Calculated properties

formula; case; method; remark; harmonic wavenumber of the guest with the glass held still (highest mode) [cm-1]; harmonic wavenumber of the guest with the glass held still (2nd highest mode) [cm-1]; harmonic wavenumber of the guest with the glass held still (3rd highest mode) [cm-1]; harmonic wavenumber of the guest with the glass held still (4th highest mode) [cm-1]; harmonic wavenumber of the guest with the glass held still (5th highest mode) [cm-1]; harmonic wavenumber of the guest with the glass held still (6th highest mode) [cm-1]
hydrogenated amorphous carbon (a-C:H, 36 at.% H, C₉₆H₅₄ cell); one NH3 molecule, at one cell's bottleneck, in a ring of 17 C atoms, centred 1.54 Å from the nearest atom of the undisturbed glass, closest contact H to H 1.67 Å, at the transition state; r2SCAN+rVV10; "the glass is a bond-switching model; for the intact gas, which may also react with the glass"; 3620; 3510; 3420; 1660; 1630; 1180